1. GaCrMo2O8 (space group Cm): r2SCAN+U ΔG_OH* 0.20 eV, overpotential for the oxygen evolution reaction (OER) 0.68 V, free energy change from *OH to *O 1.41 eV, distance of the descriptor ΔG(*O) − ΔG(*OH) from 1.6 eV 0.19 eV
2. LaMoO5 (space group P-1, triclinic): r²SCAN ΔG_OH* 0.88 eV
3. LiVO(PO4) (lithium vanadyl phosphate) (space group P-1, triclinic): r2SCAN+U ΔG_OH* 0.85 eV, overpotential for the oxygen evolution reaction (OER) 1.53 V, free energy change from *OH to *O 1.24 eV
4. BaSrCoUO6 (space group P42/n, tetragonal): r2SCAN+U ΔG_OH* 0.31 eV, overpotential for the oxygen evolution reaction (OER) 0.42 V, free energy change from *OH to *O 1.52 eV, distance of the descriptor ΔG(*O) − ΔG(*OH) from 1.6 eV 0.08 eV
5. hulsite (Fe3O2(BO3)): r2SCAN+U ΔG_OH* -0.25 eV, overpotential for the oxygen evolution reaction (OER) 1.14 V, free energy change from *OH to *O 2.37 eV, distance of the descriptor ΔG(*O) − ΔG(*OH) from 1.6 eV 0.77 eV
6. olivine-type CaMnGeO4: r2SCAN+U ΔG_OH* -0.06 eV, overpotential for the oxygen evolution reaction (OER) 0.58 V, free energy change from *OH to *O 1.60 eV, distance of the descriptor ΔG(*O) − ΔG(*OH) from 1.6 eV 0.00 eV
7. Ni3CoO4 (space group R-3m, rhombohedral): r2SCAN+U ΔG_OH* 1.41 eV, overpotential for the oxygen evolution reaction (OER) 0.58 V, free energy change from *OH to *O 1.81 eV, distance of the descriptor ΔG(*O) − ΔG(*OH) from 1.6 eV 0.21 eV